DFT results

- Sr₂Au₆In (Fm3̄m, no. 225), at 0.5 GPa: r2SCAN-L (remark: doubtful) D(E) averaged from about 0.2 eV below to about 0.2 eV above EF 0.237 states/eV per atom
- CSi₄ (Imm2, no. 44): r2SCAN meta-GGA D(E) averaged from about 0.2 eV below to about 0.2 eV above EF 0.040 states/eV per atom
- Ba2Cu2PAs (P-6m2), -1.5% biaxial strain in the (10-10) plane: SCAN+rVV10 D(E) averaged from about 0.2 eV below to about 0.2 eV above EF 0.089 states/eV per atom
- Lu₂Fe₂O₃Se₂ (I4/mmm, no. 139), constrained to the Pr₂Fe₂O₃Se₂ lattice: r2SCAN meta-GGA D(E) averaged from about 0.2 eV below to about 0.2 eV above EF 0.242 states/eV per atom, spin polarisation in the vicinity of the Fermi level -99.99 %, largest local magnetic moment (spin contribution) 3.300 μB
- Fe₂RhCo₂NiGa₂ (P4̄m2, no. 115): AM05+SOC D(E) averaged from about 0.2 eV below to about 0.2 eV above EF 0.846 states/eV per atom, largest local magnetic moment (spin contribution) 2.834 μB, max. abs. orbital moment on a single atom 0.064 μB
- CoPt₂Cu₃ (Pmmm, no. 47), +1.5% (001) biaxial strain: HSE06 hybrid DFT D(E) averaged from about 0.2 eV below to about 0.2 eV above EF 0.272 states/eV per atom, spin polarisation in the vicinity of the Fermi level -13.82 %, largest local magnetic moment (spin contribution) 2.421 μB
- Ni3Mg (I4/mmm), on the lattice of Pd3Mg: r2SCAN meta-GGA (remark: doubtful: the average over energy may be far from the value at the Fermi level itself, and can even change the other way) D(E) averaged from about 0.2 eV below to about 0.2 eV above EF 0.963 states/eV per atom
- Ti2MoGa2 (P4/mbm): r2SCAN meta-GGA D(E) averaged from about 0.2 eV below to about 0.2 eV above EF 0.607 states/eV per atom
- Rh, +1% (110) biaxial strain: OFR2 D(E) averaged from about 0.2 eV below to about 0.2 eV above EF 1.327 states/eV per atom, mean Fermi speed 6.019 10⁵ m/s, E(ε) − E(0) 4.757 meV per atom, direction-averaged in-plane stress σip (positive for tension) 5.955 GPa
- In₄Sb (P3̄m1, no. 164): DFT (PBEsol) D(E) averaged from about 0.2 eV below to about 0.2 eV above EF 0.503 states/eV per atom
- Cr₆InSi (Pm3̄, no. 200), +1% (001) biaxial strain: r2SCAN+rVV10 D(E) averaged from about 0.2 eV below to about 0.2 eV above EF 0.636 states/eV per atom
- Ta₄Al₃ (I4/mmm, no. 139): DFT (PBEsol) D(E) averaged from about 0.2 eV below to about 0.2 eV above EF 0.688 states/eV per atom
- TiNi₆Ge (P4/mmm, no. 123): WC D(E) averaged from about 0.2 eV below to about 0.2 eV above EF 0.433 states/eV per atom
- V₂NbGa₂ (P4/mbm, no. 127), [110] axis strained uniaxially by -1.6%: DFT (PBEsol) D(E) averaged from about 0.2 eV below to about 0.2 eV above EF 0.502 states/eV per atom, E(ε) − E(0) 2.824 meV per atom, tension-positive uniaxial stress -3.961 GPa
- MnPd3Zn4 (P4/mmm), -2% biaxial strain in the (001) plane: r2SCAN meta-GGA D(E) averaged from about 0.2 eV below to about 0.2 eV above EF 0.425 states/eV per atom, spin polarisation in the vicinity of the Fermi level -12.88 %, largest local magnetic moment (spin contribution) 3.472 μB
- GeSb2Se2Te2 (R-3m), at 0.5 GPa: TPSS D(E) averaged from about 0.2 eV below to about 0.2 eV above EF 0.467 states/eV per atom
- Ga₂Bi₂S₅ (P3̄m1, no. 164): DFT-LDA D(E) averaged from about 0.2 eV below to about 0.2 eV above EF 0.179 states/eV per atom
- Zr₃PdNiCuAl₃ (P6̄, no. 174), +0.75% (112̄0) biaxial strain: r2SCAN+rVV10 D(E) averaged from about 0.2 eV below to about 0.2 eV above EF 0.542 states/eV per atom, E(ε) − E(0) 1.339 meV per atom, direction-averaged in-plane stress σip (positive for tension) 1.618 GPa
- MnPd₄In₅ (P4/mmm, no. 123): DFT (PBEsol) D(E) averaged from about 0.2 eV below to about 0.2 eV above EF 0.397 states/eV per atom, spin polarisation in the vicinity of the Fermi level -15.24 %, largest local magnetic moment (spin contribution) 3.190 μB, magnetocrystalline anisotropy energy (MAE, easy axis positive) 0.025 meV per atom, MAE density (easy axis if positive) 0.231 MJ/m³, orbital part of the moment on the most strongly magnetic element 0.024 μB
- BiAlH₆ (Fm3̄m, no. 225): r2SCAN meta-GGA D(E) averaged from about 0.2 eV below to about 0.2 eV above EF 0.065 states/eV per atom
- Ta4AlGe (I422): r2SCAN+SOC D(E) averaged from about 0.2 eV below to about 0.2 eV above EF 0.566 states/eV per atom
- TlPtF₃ (Pm3̄m, no. 221): DFT (PBEsol) D(E) averaged from about 0.2 eV below to about 0.2 eV above EF 0.254 states/eV per atom, G_VRH 11.23 GPa, Hill-averaged Young's modulus 32.36 GPa, elastic stiffness coefficient c11 135.9 GPa, elastic stiffness coefficient c12 68.62 GPa, elastic stiffness coefficient c44 4.21 GPa
- W2SnTe4Se2 (P3m1): OFR2 D(E) averaged from about 0.2 eV below to about 0.2 eV above EF 0.160 states/eV per atom
- TiNiB (P3̄m1, no. 164): DFT-LDA D(E) averaged from about 0.2 eV below to about 0.2 eV above EF 0.602 states/eV per atom